Simulation summary

r2SCAN meta-GGA gives Y2WO6 (yttrium oxytungstate) (#136) (at 600 K) a cubic force at classical thermal amplitudes (% of harmonic) of 21, a percentage of the inverse lifetime of heat-carrying phonons due to four-phonon collisions of 13 and a percentage contribution of tunneling to thermal conductivity of 19.
r2SCAN meta-GGA gives Ca3 Cr3 N5 (#2) (at 600 K) a cubic force at classical thermal amplitudes (% of harmonic) of 25, a percentage of the inverse lifetime of heat-carrying phonons due to four-phonon collisions of 14 and a percentage contribution of tunneling to thermal conductivity of 39.
r2SCAN+rVV10 gives Cr4 Se8 Sr1 (#166) (at 600 K) a cubic force at classical thermal amplitudes (% of harmonic) of 29, a percentage of the inverse lifetime of heat-carrying phonons due to four-phonon collisions of 16 and a percentage contribution of tunneling to thermal conductivity of 15.
r2SCAN+rVV10 gives Cl1 Cu1 Se1 Te1 (#14) (at 300 K) a cubic force at classical thermal amplitudes (% of harmonic) of 23, a percentage of the inverse lifetime of heat-carrying phonons due to four-phonon collisions of 10 and a percentage contribution of tunneling to thermal conductivity of 6.
r2SCAN meta-GGA gives P4 Pd1 Si4 (#1) (at 300 K) a cubic force at classical thermal amplitudes (% of harmonic) of 16, a percentage of the inverse lifetime of heat-carrying phonons due to four-phonon collisions of 3 and a percentage contribution of tunneling to thermal conductivity of 1.
r2SCAN meta-GGA gives Mg1 S4 Zn3 (#121) (at 600 K) a cubic force at classical thermal amplitudes (% of harmonic) of 30, a percentage of the inverse lifetime of heat-carrying phonons due to four-phonon collisions of 22 and a percentage contribution of tunneling to thermal conductivity of 3.
r2SCAN meta-GGA predicts that Au1 Ba1 F6 (#2) (at 300 K) has a cubic force at classical thermal amplitudes (% of harmonic) of 20, a percentage of the inverse lifetime of heat-carrying phonons due to four-phonon collisions of 10 and a percentage contribution of tunneling to thermal conductivity of 9.
r2SCAN meta-GGA gives Cl1 Mo1 O4 Yb1 (#2) (at 600 K) a cubic force at classical thermal amplitudes (% of harmonic) of 20, a percentage of the inverse lifetime of heat-carrying phonons due to four-phonon collisions of 27 and a percentage contribution of tunneling to thermal conductivity of 27.
r2SCAN+rVV10 gives Ge1 Sc2 Te4 (#12) (at 300 K) a cubic force at classical thermal amplitudes (% of harmonic) of 22, a percentage of the inverse lifetime of heat-carrying phonons due to four-phonon collisions of 13 and a percentage contribution of tunneling to thermal conductivity of 14.
r2SCAN meta-GGA gives Cu2PdO4 (P-1) (at 300 K) a cubic force at classical thermal amplitudes (% of harmonic) of 16, a percentage of the inverse lifetime of heat-carrying phonons due to four-phonon collisions of 6 and a percentage contribution of tunneling to thermal conductivity of 1.
r2SCAN meta-GGA predicts that Bi2 Eu1 I1 O4 (#123) (at 600 K) has a cubic force at classical thermal amplitudes (% of harmonic) of 22, a percentage of the inverse lifetime of heat-carrying phonons due to four-phonon collisions of 20 and a percentage contribution of tunneling to thermal conductivity of 10.
r2SCAN+rVV10 gives Au1 Ba2 P1 (#225) (at 300 K) a cubic force at classical thermal amplitudes (% of harmonic) of 23, a percentage of the inverse lifetime of heat-carrying phonons due to four-phonon collisions of 15 and a percentage contribution of tunneling to thermal conductivity of 8.
r2SCAN meta-GGA gives Mg2Sc3CrS8 (R-3m) (at 300 K) a cubic force at classical thermal amplitudes (% of harmonic) of 18, a percentage of the inverse lifetime of heat-carrying phonons due to four-phonon collisions of 6 and a percentage contribution of tunneling to thermal conductivity of 3.
r2SCAN+U gives Co1 O6 W1 Zn2 (#146) (at 300 K) a cubic force at classical thermal amplitudes (% of harmonic) of 16, a percentage of the inverse lifetime of heat-carrying phonons due to four-phonon collisions of 16 and a percentage contribution of tunneling to thermal conductivity of 22.
r2SCAN+rVV10 gives Cd2 Mg1 Se3 (#44) (at 300 K) a cubic force at classical thermal amplitudes (% of harmonic) of 24, a percentage of the inverse lifetime of heat-carrying phonons due to four-phonon collisions of 21 and a percentage contribution of tunneling to thermal conductivity of 2.
r2SCAN+U predicts that MnInGaO4 (Imma) (at 600 K) has a cubic force at classical thermal amplitudes (% of harmonic) of 26, a percentage of the inverse lifetime of heat-carrying phonons due to four-phonon collisions of 9 and a percentage contribution of tunneling to thermal conductivity of 6.
r2SCAN+rVV10 predicts that Ag1 K1 Te1 (#194) (at 300 K) has a cubic force at classical thermal amplitudes (% of harmonic) of 28, a percentage of the inverse lifetime of heat-carrying phonons due to four-phonon collisions of 18 and a percentage contribution of tunneling to thermal conductivity of 5.
r2SCAN meta-GGA gives Ca3 N3 Ta1 (#63) (at 600 K) a cubic force at classical thermal amplitudes (% of harmonic) of 22, a percentage of the inverse lifetime of heat-carrying phonons due to four-phonon collisions of 16 and a percentage contribution of tunneling to thermal conductivity of 13.
r2SCAN+U predicts that Cr1 La3 Mn3 O12 Sr1 (#146) (at 600 K) has a cubic force at classical thermal amplitudes (% of harmonic) of 21, a percentage of the inverse lifetime of heat-carrying phonons due to four-phonon collisions of 26 and a percentage contribution of tunneling to thermal conductivity of 59.
r2SCAN+rVV10 gives Ga4 In1 Sb5 (#160) (at 600 K) a cubic force at classical thermal amplitudes (% of harmonic) of 24, a percentage of the inverse lifetime of heat-carrying phonons due to four-phonon collisions of 32 and a percentage contribution of tunneling to thermal conductivity of 2.
r2SCAN meta-GGA gives CsV3O8 (P21/m) (at 600 K) a cubic force at classical thermal amplitudes (% of harmonic) of 21, a percentage of the inverse lifetime of heat-carrying phonons due to four-phonon collisions of 15 and a percentage contribution of tunneling to thermal conductivity of 43.
r2SCAN+U predicts that B2 Fe1 O4 (#2) (at 600 K) has a cubic force at classical thermal amplitudes (% of harmonic) of 16, a percentage of the inverse lifetime of heat-carrying phonons due to four-phonon collisions of 12 and a percentage contribution of tunneling to thermal conductivity of 13.
r2SCAN meta-GGA gives Hf5 K4 O12 (#164) (at 600 K) a cubic force at classical thermal amplitudes (% of harmonic) of 20, a percentage of the inverse lifetime of heat-carrying phonons due to four-phonon collisions of 15 and a percentage contribution of tunneling to thermal conductivity of 31.
r2SCAN meta-GGA gives CaMgGe2O6 (C2/c) (at 300 K) a cubic force at classical thermal amplitudes (% of harmonic) of 15, a percentage of the inverse lifetime of heat-carrying phonons due to four-phonon collisions of 9 and a percentage contribution of tunneling to thermal conductivity of 13.